Calculated properties

| compound | space group | method | magnetisation [T] |
|---|---|---|---|
| K3Li2RhF9 | P-3m1, No. 164 | r²SCAN | 0.058 |